First-principles data

trigonal Ta₅NbC₆ (P-3m1), neutral Ta vacancy (site 2 of 3), 48-atom supercell, referenced to the pure elements / MACE-MPA-0 (machine-learned potential) / ΔEf: 3.93 eV
tetragonal HfNbO₄ (P-42₁m), neutral O vacancy (next to 2 Hf and 1 Nb), 24-atom supercell, referenced to the pure elements / DFT-PBEsol / ΔEf: 6.10 eV
trigonal ZrPtSe₂Te₂ (P-3m1), neutral Pt vacancy, 24-atom supercell, referenced to the pure elements / DFT-HSE06 (remark: doubtful: it includes the strain energy of another functional's geometry) / ΔEf: 3.04 eV
thiospinel Sc₂MnS₄, neutral antisite Sc on the Mn sublattice, 28-atom supercell, referenced to the pure elements / DFT-r2SCAN (remark: not the ground state) / ΔEf: -1.35 eV
tetragonal RhCu (P4/nmm), neutral antisite Cu on the Rh sublattice, Rh-rich case, periodic cell with 32 atoms / MACE-MPA-0 (machine-learned potential) / ΔEf: 0.09 eV
hexagonal MoFeGa (P-62m), neutral Fe vacancy (next to 2 Fe, 6 Ga and 3 Mo), 27-atom supercell, referenced to the pure elements / DFT-PBEsol / ΔEf: 1.50 eV
monoclinic disodium trithiocarbonate (Na₂CS₃) (C2/c), neutral antisite S on the C sublattice, 36-atom supercell, referenced to the pure elements / DFT (LDA) (remark: doubtful: it includes the strain energy of another functional's geometry) / ΔEf: -0.67 eV
trigonal CsRbHgF₆ (P3m1), neutral Cs self-interstitial, 27-atom supercell, referenced to the pure elements / DFT-HSE06 (remark: doubtful: it includes the strain energy of another functional's geometry) / ΔEf: -2.48 eV
orthorhombic ordered Zr₀.₄Ti₀.₆N (Immm), neutral antisite Ti on the Zr sublattice, 50-atom supercell, referenced to the pure elements / DFT-HSE06 (remark: doubtful: it includes the strain energy of another functional's geometry) / ΔEf: 0.04 eV
trigonal disodium hexafluorotitanate (Na₂TiF₆) (P-31m), neutral Li interstitial defect, 27-atom supercell, referenced to the pure elements / SOGGA (remark: doubtful: it includes the strain energy of another functional's geometry) / ΔEf: -1.47 eV
orthorhombic ordered Ga₀.₅Al₀.₅P₀.₂₅As₀.₇₅ (Fmm2), neutral As self-interstitial, 40-atom supercell, referenced to the pure elements / r2SCAN+rVV10 / ΔEf: 3.97 eV
monoclinic Hf₁₀PtSb₅ (C2), neutral Hf vacancy (15-fold site), 32-atom supercell, referenced to the pure elements / DFT-r2SCAN / ΔEf: 1.90 eV
Sc5O2 (P-1), neutral Sc vacancy (site 3 of 3), 28-atom cell, Sc-rich / DFT-r2SCAN / ΔEf: 2.03 eV
MgSn4ZnO6, neutral Zn-on-Sn antisite (site 2 of 4) in a sheet, 36-atom cell, from the pure elements / DFT-HSE06 / ΔEf: 0.07 eV
rhombohedral Sc₃Pt₄In (R-3m), neutral antisite Sc on the In sublattice, 32-atom supercell, referenced to the pure elements / MS-B86bl (remark: doubtful: it includes the strain energy of another functional's geometry) / ΔEf: -1.17 eV
Mg5LaAg4 (P4/mmm), neutral La vacancy, 40-atom cell, from the pure elements / DFT-PBEsol / ΔEf: 1.20 eV